Computed values

crystal	symmetry	system	theory	remark	WF [eV]
Ni2CoW	I4/mmm	(100)-oriented surface, 7.0 Å film	r²SCAN	doubtful: the cells may be in different spin or electronic states, so their differences needn't come from the stated change	4.9